Computed values

O2 on a monolayer of Rh on Pt(111), with oxygen at 1/2 ML was studied in PET-MAD (a learned potential), where its energy barrier for O2 dissociation equals 0.00 eV and its dissociative ΔE_ads of O2 equals -4.95 eV.
Within PET-MAD (a learned potential), O2 on Pd(111) covered by a single atomic layer of Cu (no coadsorbates) is found to have an energy barrier for O2 dissociation of 0.00 eV and a dissociative ΔE_ads of O2 of -5.57 eV.
O2 on O-precovered Re(0001) (θO = 3/8 ML, O adjacent to the pair) was studied in PET-MAD (a learned potential), where its energy barrier for O2 dissociation equals 0.00 eV and its dissociative ΔE_ads of O2 equals -8.45 eV.
O2 with 3/4 ML coadsorbed O on a single-layer W film on Re(0001) was studied in HSE06, where its energy barrier for O2 dissociation equals 0.23 eV, its dissociative ΔE_ads of O2 equals -7.73 eV and its electron work function prior to the arrival of O2 equals 6.33 eV.
Within PET-MAD (a learned potential), O2 with 3/4 ML coadsorbed O on a single-layer Os film on Re(0001) is found to have an energy barrier for O2 dissociation of 0.00 eV and a dissociative ΔE_ads of O2 of -4.71 eV.